DFT results

- dissociative ionization of gas-phase HOF by electron impact to give OH⁺ + F + 2e⁻: r2SCAN-D4//ωB97X-D3(BJ) (remark: not checked against measurements) minimum energy thermochemically required for the reaction at 0 K 14.99 eV
- amorphous SiO$_2$ surface with an OH density of 4.1 nm⁻², bis(ethylcyclopentadienyl)ruthenium adsorbed on a full inhibitor layer of dichlorodimethylsilane (bound by SiMe2Cl2 + H* → SiC2H6Cl* + HCl; 2.8 per nm²), surface cell area 1.45 nm²: transition-state theory on r2SCAN+rVV10 (remark: not checked against measurements; one patch of a glass that a learned potential made; the slab has a lower form; with estimated vibrations) base-10 logarithm of the rate constant for desorption of the intact molecule in s⁻¹ at 150 °C 12.2
- 3C-SiC (F-43m) with N on 6.25% of the Si sites (3.0×10²¹ cm⁻³), periodic array of neutral dopants, at the undoped r2SCAN lattice, site symmetry 3m, no spin-orbit coupling: HSE06 on r2SCAN geometries (remark: not checked against measurements; the valence band edge is ill-defined) calculated mean energy of the in-gap dopant band (minority spin, VBM = 0) 0.34 eV, calculated minority-spin in-gap impurity band minimum (energy above the VBM) 0.05 eV, calculated E$_{top}$ − E$_{VBM}$ of the minority-spin in-gap impurity band 0.82 eV, occupancy of the minority-spin in-gap impurity band 100 %, proportion of the impurity-induced minority-spin gap states residing on nitrogen 27 %, in-gap IB weight on the NN atoms of N (minority spin, ↓) 27 %
- interstitial O in amorphous Ga-Zn oxide (Ga:Zn = 1:2), at a site where it rests at charge 0 as a peroxide ion, with O bonded to Ga at 1.89 Å, Zn at 2.03 Å, and O bonded to Zn at 2.05 Å, Zn at 2.23 Å, Zn at 2.24 Å: HISS (remark: a learned potential made the glass; not checked against measurements, and a related check on crystals missed; one site in one model) trap depth E$_c$ − E$_t$ (0/−2) 1.81 eV, trap level E$_t$ − E$_v$ (0/−2) 1.85 eV
- gas-phase reaction Te(OEt)2 + NH3 → Te(NH2)(OEt) + EtOH: r2SCAN-D4//PBE0-D3(BJ) (remark: not checked against measurements) enthalpy change of the reaction at 298 K 12.1 kJ/mol
- one Au atom on free-standing monolayer 1H-MoS$_2$ with one S vacancy in the top face, under 6% biaxial tensile strain: RPBE on r2SCAN+rVV10 geometries (remark: not checked against measurements; from below, a trap on the path costs more to leave; the highest hop lies on one face, not in the crossing; assumes that the spin changes freely; leaving the opening costs more) top-to-bottom penetration barrier (E$_b$) from the as-landed adsorbed state 2.53 eV, crossing barrier from the lower face to the upper face, with the landed adatom as initial state 0.76 eV
- gaseous NbBr, name: niobium monobromide: binary-encounter-Bethe (BEB) theory on Hartree-Fock orbitals with an ωB97M-V threshold (remark: not checked against measurements; Hartree-Fock's electronic state may differ from DFT's) total electron-impact ionization cross section at 50 eV 10.2 Å², total electron-impact ionization cross section at 70 eV 10.1 Å², total electron-impact ionization cross section at 100 eV 9.38 Å², total electron-impact ionization cross section at 200 eV 7.03 Å², total electron-impact ionization cross section at 500 eV 3.97 Å², total electron-impact ionization cross section at 1000 eV 2.37 Å²
- dissociation of adsorbed acac into adsorbed CH$_3$C(O)CHC(CH$_2$)O and H on Mo(321), acac: acetylacetonate: RPBE//rev-vdW-DF2 activation energy from the adsorbed reactant 0.53 eV
- wurtzite GaN (P63mc), interstitial Si, in the growth that favours it most, with chemical potentials relative to the elements of -1.24 eV for Si: r2SCAN with HSE06 band edges (remark: a lower state may be missing; an unsure finite-size correction; not checked against measurements) defect formation energy of the +4 charge state for E$_F$ at the valence band edge 0.54 eV
- lone tantalum atom on a free-standing one-layer 1T-SnS$_2$ membrane with two S vacancies, one in each face and as near each other as possible: RPBE on r2SCAN+rVV10 geometries (remark: not checked against measurements; a lower state that displaces an atom of the sheet isn't counted) penetration barrier through the sheet from the most stable site 0.64 eV
- interstitial O in amorphous In-Ga-Zn oxide (In:Ga:Zn = 4:2:3), at a site where it rests at charge 0 as a peroxide ion, with O bonded to Zn at 1.91 Å, Zn at 2.05 Å, and O bonded to In at 2.13 Å, In at 2.28 Å, In at 2.52 Å: DD-PBE0 (remark: a learned potential made the glass; not checked against measurements, and a related check on crystals missed; one site in one model) trap depth E$_c$ − E$_t$ (0/−2) 0.63 eV, trap level E$_t$ − E$_v$ (0/−2) 2.32 eV
- gaseous CF3CH2CHF2, name: 1,1,1,3,3-pentafluoropropane: r2SCAN-D4//ωB97X-D3(BJ) (remark: not checked against measurements; the ion is at best metastable) EA (adiabatic, to the rearranged anion) -0.18 eV, vertical detachment energy (VDE) of the structurally rearranged anion 2.06 eV
- α-Al$_2$O$_3$ (R$\bar{3}$c), point defect P$_{O}$, atoms exchanged with reservoirs of the pure elements: r2SCAN with HSE06 band edges (remark: not checked against measurements) formation energy for E$_F$ in the middle of the band gap 11.18 eV, energetically most favorable charge state, Fermi level halfway between VBM and CBM 0.00 e
- non-crystalline In–Ga–Zn oxide with [In]:[Ga]:[Zn] = 1:4:1, H atom (neighbours Ga at 1.58 Å (which has 4 O); nearest O at 2.69 and 2.77 Å) at an O vacancy holding one H (charge +1; as H on metal; the missing O was bonded to 1 In and 2 Ga; nearest metals Ga at 1.9 Å, In at 2.5 Å, Ga at 2.9 Å, Ga at 2.9 Å and Ga at 3.3 Å): DFT (r2SCAN) (remark: such values missed their lab check, which had only other elements; a learned potential made the glass) ²H quadrupole coupling C_Q (eQV_zz/h) 0.073 MHz, asymmetry parameter η of the electric field gradient tensor 0.07
- the gas-phase ligand exchange SiH2Cl2 + BH3 → SiH3Cl + BH2Cl: transition-state theory with Eckart tunneling on PBE0-D3(BJ)//ωB97X-D3(BJ) (remark: not checked against measurements) log10 of the high-pressure-limit rate constant (cm³ molecule⁻¹ s⁻¹) at 100 °C -17.1, log10 of the high-pressure-limit rate constant (cm³ molecule⁻¹ s⁻¹) at 200 °C -16.3, log10 of the high-pressure-limit rate constant (cm³ molecule⁻¹ s⁻¹) at 300 °C -15.7, log10 of the high-pressure-limit rate constant (cm³ molecule⁻¹ s⁻¹) at 400 °C -15.3
- Si at the Σ5 (310)/[001] symmetric tilt GB in body-centred cubic W, lowest-energy interstitial site, one solute atom per 0.79 nm²: DFT (r2SCAN) (remark: this method missed its lab check) ΔE$_{seg}$ (bulk W substitutional reference, negative = exothermic segregation) -1.14 eV
- amorphous HfO$_2$ surface with an OH density of 6.7 nm⁻², reaction O-H* + Hf(NMe2)4 → O-Hf(NMe2)3* + HNMe2 (Hf(NMe2)4 = tetrakis(dimethylamido)hafnium) at a full inhibitor layer of ethanethiol (bound by EtSH + OH* → C2H5S* + H2O; 3.3 per nm²), A = 1.19 nm², P = 10 Pa: transition-state theory on ωB97M-V//r2SCAN+rVV10 (remark: not checked against measurements; from a constrained structure, not a true saddle; one patch of a glass that a learned potential made; with estimated vibrations) log10 of net reaction events per site per second at 150 °C, disregarding competing reactions -7.9, log10 of net reaction events per site per second at 250 °C, disregarding competing reactions -7.4, log10 of net reaction events per site per second at 350 °C, disregarding competing reactions -7.0
- non-crystalline In–Ga–Zn oxide with [In]:[Ga]:[Zn] = 2:2:1, In atom (with a share of the trapped electrons; neighbours O at 2.15, 2.19, 2.20 and 2.20 Å; nearest metal Ga at 2.57 Å; 2.91 Å from the defect) at interstitial H (charge -1; as a hydroxyl; nearest metals Ga at 2.3 Å, In at 2.7 Å, Ga at 2.9 Å, In at 2.9 Å and Ga at 2.9 Å): DFT (r2SCAN) (remark: a learned potential made the glass; metals trap two of the electrons, and in HSE06 such forms are almost never as stable as charge +1) Δn$_s$ in the atomic sphere relative to the same atom without the defect 0.13
- amorphous In-Ga-Zn oxide (In:Ga:Zn = 2:3:1), Ga atom (neighbours O at 1.89, 1.90, 1.90 and 2.00 Å; H at 1.69 Å; nearest metal Ga at 2.87 Å; 1.69 Å from the defect) at an O vacancy holding one H (charge -1; as H on metal; the missing O was bonded to 1 In and 2 Ga; nearest metals Ga at 2.0 Å, In at 2.1 Å, Ga at 2.2 Å, Ga at 2.6 Å and Ga at 3.4 Å): DFT (r2SCAN) (remark: such values missed their lab check; a learned potential made the glass; it may ionize in a larger cell; metals trap two of the electrons, and in HSE06 such forms are almost never as stable as charge +1) C_Q (e²qQ/h) of ⁷¹Ga 17.9 MHz, asymmetry parameter η of the electric field gradient tensor 0.32
- AuSb2 (Pa-3), r2SCAN structure: PBEsol + Boltzmann transport with a constant mean free path (remark: the same calculation in r2SCAN missed its lab check) effective carrier density derived from the magnitude of the averaged Hall coefficient at 295 K 5.86 ×10²² cm⁻³, carrier Hall mobility normalised to a mean free path of 1 nm at 295 K 0.649 cm²/(V s)
- gaseous Mo(PF3), name: (trifluorophosphine)molybdenum: ωB97X-D3(BJ) (remark: a ground state's spin is unsure) E$_{ZPE}$ 0.263 eV, lowest harmonic vibrational wavenumber 60 cm^-1, maximum harmonic wavenumber ν̃_max 877 cm^-1
- F-covered Si(100) at 8.5 F atoms/nm², starting from the clean p(2×2) buckled-dimer surface, 1.18 nm² supercell: HSE06//r2SCAN+rVV10 (remark: a rebuilt layer, which a real surface needn't reach; r2SCAN+rVV10 missed its lab check on level shifts) shift of the vacuum level from the unmodified surface, relative to the potential deep in the slab 1.36 eV
- a free-standing (110) film of 8 cation layers cut from cubic (Fm-3m) ZrO2, with 3 H2O taken up on each face per 36 Å² cell: r2SCAN+rVV10 (remark: not checked against measurements; the film left that phase as it relaxed, and what it became depends on the search; some molecules are loosely bound and turn easily; sensitive to the arrangement of H) absolute vacuum-level difference between the two surfaces 0.00 eV
- amorphous In-Ga oxide (In:Ga = 1:5), Ga atom (bonded to 4 O; 2.96 Å from the defect) at an O vacancy holding two H (charge 0; as two H on metals; the missing O was bonded to 3 Ga; nearest metals Ga at 2.0 Å, Ga at 2.0 Å, Ga at 2.5 Å, Ga at 3.2 Å and Ga at 3.6 Å): HSE06 on r2SCAN geometries (remark: such values missed their lab check; a learned potential made the glass) C_Q (e²qQ/h) of ⁷¹Ga 14.9 MHz
- Al$_3$Nb (I4/mmm), vacancies created by randomly removing Al atoms, D0₂₂ structure, 3.1 defects per 100 lattice sites, i.e. 4% of the Al sublattice: DFT-PBEsol typical spacing from one niobium atom to the closest other niobium atom 3.78 Å, typical d$_{NN}$(Nb→Al) 2.68 Å, typical spacing from one aluminum atom to the closest other aluminum atom 2.69 Å
- gaseous Hf(iPr)Cl3⁻, doublet, anion of: trichloro(isopropyl)hafnium: ωB97X-D3(BJ) Hf–C distance (center to ligand) 2.258 Å, Hf–Cl distance (center to ligand) 2.433 Å, smallest C–Hf–Cl valence angle 93 °, largest C–Hf–Cl bond angle 132 °, smallest ∠(Cl–Hf–Cl) 100 °, θ$_{max}$(Cl–Hf–Cl) 147 °
- the gas-phase dissociative ionization e⁻ + MoO(NMe2) → Mo(NMe2)⁺ + O + 2 e⁻: PBE0-D3(BJ)//ωB97X-D3(BJ) (remark: not checked against measurements) minimum energy thermochemically required for the reaction at 0 K 12.54 eV
- bilayer H-MoTe$_2$ at 0° twist with the stacking sequence AbA BcB, layers pressed together at 1 GPa, registry given from bottom to top, anions as capital letters: r2SCAN+rVV10 (remark: not checked against measurements) Δn$_e$ transferred from the lower to the upper layer 2.12 ×10¹² cm⁻²
- isolated Co adatom on a 1T-HfS$_2$ monolayer, adsorption only, no surface reaction: HSE06+D3(BJ)//r2SCAN+rVV10 (remark: the same calculation in r2SCAN+rVV10 missed its lab check) binding energy relative to the free atom (positive = bound) 2.59 eV
- gas-phase reaction TeCl2 → TeCl + Cl: a collision-limit estimate on r2SCAN-D4//PBE0-D3(BJ) (remark: not checked against measurements; spin-orbit coupling is treated only roughly) maximum possible log10 k∞ at 200 °C, k∞ in s⁻¹ -11.9, maximum possible log10 k∞ at 300 °C, k∞ in s⁻¹ -7.1, maximum possible log10 k∞ at 400 °C, k∞ in s⁻¹ -3.7
- Ba$_2$MgIr$_4$Ge$_4$ (Cmcm), relaxed using the r2SCAN functional, b the shortest axis and c the longest: HSE06 + Boltzmann transport with a constant mean free path (remark: the same calculation in r2SCAN missed its lab check; so anisotropic that a polycrystal's value can lie far from the mean) effective carrier density derived from the magnitude of the averaged Hall coefficient at 295 K 0.706 ×10²² cm⁻³, carrier Hall mobility normalised to a mean free path of 1 nm at 295 K 2.57 cm²/(V s)
- CoAl (Pm$\bar{3}$m), F at a vacancy trap on the Al sublattice, 4 Al and 1 Co neighbouring F, after migration of one Co from its own sublattice to that of Al, energy to create the vacancy included, F supplied by F$_2$ gas, Al removed to a pure Al reservoir: r2SCAN+rVV10 on rescaled r2SCAN geometries (remark: not checked against measurements; run without spin, though r2SCAN would give the crystal moments; run without spin, though it lies lower with spin) dissolution energy neglecting zero-point vibrations 2.05 eV, ΔE$_{sol}$ (with r2SCAN ZPE correction) 2.05 eV